Crystal	Symmetry	Case	Functional	Remark	Result
bcc tungsten	-	(110) facet, 9.0 Å thick layer	optB88-vdW	-	D(E) averaged from about 0.2 eV below to about 0.2 eV above E_F 0.730 states/eV per atom
Zr3WRu2Si3	Amm2	(010) surface, 17.7 Å film	DFT-PBEsol	-	E_surf 2.7 J/m2
NiAsSe	P213	Te substituting for Se, 1 in 8	DFT (r2SCAN)	-	D(E) averaged from about 0.4 eV below to about 0.4 eV above E_F 0.482 states/eV per atom
ordered Si₀.₅Ge₀.₅O₂	Pnc2	gallium substitutional on germanium (GaGe), on 1 of 4 sublattice sites	PBE+D3(BJ)	doubtful: it includes the strain energy of another functional's geometry	energy of substitution 1.3 eV
zinc-blende SiGe	F-43m	(110) surface, 4.0 Å film, hydrogen-capped	DFT (LDA)	-	electron affinity (EA) 2.6 eV
ordered HfSn₀.₅Si₀.₅O₄	P1̄	-	SevenNet-l3i5 (machine-learned potential)	-	transverse sound velocity v_t of the polycrystalline aggregate 3.668 km s⁻¹; elastic-constant Debye temperature T_D 541.1 K
CoNi₂Cl₅Br	Cm	-	rev-vdW-DF2	-	ΔE_f -0.7 eV atom⁻¹
NaSbSeTe	R3m	-	MACE-MPA-0 (machine-learned potential)	-	ΔE_f -0.6 eV atom⁻¹
ordered TaAs₀.₅P₀.₅	Imm2	(010) facet, 8.5 Å thick layer	SevenNet-l3i5 (machine-learned potential)	-	E_surf 2.1 J/m2
TiHf₂NbC₄	C2/m	-	PET-MAD-S 1.6 (machine-learned potential)	-	min. optical phonon freq. at Γ (imag. as negative) 135.6 1/cm
ordered MoS₀.₅Se₁.₅	P3m1	indium substitutional on molybdenum (InMo) (next to 6 Se), doped with 12.5% indium and biaxially strained by -0.75% in the (0001) plane	PBE+D3(BJ)	doubtful	net magnetic moment of the simulation cell (spin only) 0.466 Bohr magnetons; largest local magnetic moment (spin contribution) 0.094 Bohr magnetons
Mn2NiAuSb2	R3m	(11-20) surface, 4.3 Å film	DFT-PBE	-	largest local magnetic moment (spin contribution) 4.363 Bohr magnetons
LiBSe₂	P3m1	(112̄0) facet, 8.8 Å thick layer	DFT-PBE	doubtful: it includes the strain energy of another functional's geometry	E_surf -0.6 J/m2
WMoSeTe2S	P3m1	-	rev-vdW-DF2	-	ΔE_f -0.4 eV atom⁻¹
Ga₆P₂NAs₃	P31m	-	DFT (r2SCAN)	doubtful: the gap is so narrow that the bands may be inverted	average electron effective mass 0.09 m₀
ordered Ba₀.₅Sr₀.₅NbO₃	Cmmm	neutral hydrogen in an interstitial position (Hᵢ), 30-atom supercell	revTPSS	-	D(E) averaged from about 0.4 eV below to about 0.4 eV above E_F 0.225 states/eV per atom
Pt₃S₂Se₄	P3̄m1	neutral selenium-on-platinum antisite (SePt) (next to 3 S and 3 Se), 36-atom supercell, referenced to the pure elements	PBE+D3(BJ)	-	defect formation energy 1.7 eV
InTeI	P2₁/c	sheet, 2 monolayers	PBE+D3(BJ)	-	electron affinity (EA) 4.2 eV
ordered W₀.₇₅Mo₀.₂₅Ge₀.₂₅Si₁.₇₅	Pmm2	neutral germanium-on-silicon antisite (GeSi) (site 1 of 5), 24-atom supercell	DFT (r2SCAN)	-	mean outward NN displacement Δr around the defect 0.022 Å; maximum host-atom displacement Δr_max 0.027 Å
ordered Ga₀.₅Al₀.₅P	Pmc2₁	(010) facet, 6.7 Å thick layer	DFT-PBEsol	-	E_surf 0.9 J/m2
Mg₅ZnO₆	C2/m	(100) facet, 6.3 Å thick layer	RPBE	-	theoretical E_g^dir 3.551 eV
SnGe₃AsS₂Cl	Pm	sheet, 1-layer-thick film	DFT (LDA)	doubtful	electron affinity (EA) 4.4 eV
Sn2SSe	R-3m	(11-20) surface, 4.1 Å film	hybrid DFT (HSE06)	-	electron affinity (EA) 3.4 eV
SnSi3	P3m1	(11-20) surface, 8.0 Å film, hydrogen-capped	hybrid DFT (HSE06)	-	theoretical E_g^dir 2.555 eV
NiCu₃	R3̄m	(112̄0) facet, 3.7 Å thick layer	EAM (force field)	-	E_surf 2.5 J/m2
RuIr	P-6m2	(11-20) surface, 8.2 Å film	DFT-PBE	-	D(E) averaged from about 0.2 eV below to about 0.2 eV above E_F 1.587 states/eV per atom
ordered Ge₀.₃₇₅Sn₀.₂₅Si₀.₃₇₅	Cm	-	DFT-PBE	-	ΔE_f 0.1 eV atom⁻¹
CuAu-ordered In₀.₅Ga₀.₅Sb	-	neutral vacant indium site (VIn), 32-atom supercell, referenced to the pure elements	DFT-PBE	doubtful	defect formation energy 1.7 eV
ordered Hf₁.₅Zr₁.₅CN₂	Pm	-	DFT (r2SCAN)	-	V/N 12 A^3/atom
In4TeSe2S	P3m1	neutral Se-on-S antisite (site 1 of 2), 48-atom cell, from the pure elements	PBE+D3(BJ)	-	defect formation energy 0.2 eV
rutile germanium oxide	P4₂/mnm	(100) facet, 8.9 Å thick layer	HSE03	-	valence band maximum below the vacuum level 9.6 eV
BaSrHfSnO₆	I4̄	-	DFT-PBEsol	-	calculated density 7.432 g/cc; mean NN distance 2.193 Å; a 5.781 Å; c 8.265 Å; mean separation ⟨d⟩ between hafnium and its 6 closest neighbors 2.063 Å; mean separation ⟨d⟩ between tin and its 6 closest neighbors 2.069 Å